Ba2OTe (P4/nmm)
functional: r2SCAN
lowest optical phonon at the zone centre (negative if imaginary): 36.55 cm⁻¹
mean lattice thermal conductivity at 300 K: 2.691 W/(m K)
lattice thermal conductivity across the c axis at 300 K: 3.276 W/(m K)
lattice thermal conductivity along the c axis at 300 K: 1.521 W/(m K)
mean lattice thermal conductivity at 300 K with a single isotope of each element: 2.717 W/(m K)

zinc oxide (ZnO) (P3m1), +2.4% equibiaxial strain in (0001), other strain components zero
functional: HSE06
lowest optical phonon at the zone centre (negative if imaginary): 63.84 cm⁻¹

Zr3SiC (Pm-3m)
functional: r2SCAN
lowest optical phonon at the zone centre (negative if imaginary): -60.92 cm⁻¹

Cu2CaSiSe4 (I-42m)
functional: HSE06
lowest optical phonon at the zone centre (negative if imaginary): 42.80 cm⁻¹

intermetallic Ca2Rh3Mg (R-3m)
functional: r2SCAN
lowest optical phonon at the zone centre (negative if imaginary): 58.25 cm⁻¹

Cs2CdCl2Br2 (I4/mmm)
functional: r2SCAN
lowest optical phonon at the zone centre (negative if imaginary): 40.06 cm⁻¹
mean electronic relative permittivity: 2.904
long-wavelength refractive index (mean over directions): 1.704
birefringence (extraordinary less ordinary index): 0.002

tin tantalum niobium oxide Sn2TaNbO7 (Cm), +3% strain applied along the [001] axis
functional: r2SCAN
lowest optical phonon at the zone centre (negative if imaginary): 61.21 cm⁻¹
mean electronic relative permittivity: 5.581
long-wavelength refractive index (mean over directions): 2.362

Pb5C4Ge (Cm)
functional: PET-OMAD-S (machine-learned potential)
lowest optical phonon at the zone centre (negative if imaginary): 44.00 cm⁻¹

BaCaGeBi (Pmmm), same cell size and shape as BaCaSnBi
functional: PET-OMAD-S (machine-learned potential)
lowest optical phonon at the zone centre (negative if imaginary): 48.28 cm⁻¹

Mg2Y2LuIn (P-3m1), -1.5% biaxial strain in the (0001) plane
functional: r2SCAN
lowest optical phonon at the zone centre (negative if imaginary): 78.64 cm⁻¹

WTa2S5Te (P3m1)
functional: rVV10
lowest optical phonon at the zone centre (negative if imaginary): 18.41 cm⁻¹

antifluorite lithium telluride (Fm-3m), -1.5% equibiaxial strain in (001), other strain components zero
functional: HSE06
lowest optical phonon at the zone centre (negative if imaginary): 266.2 cm⁻¹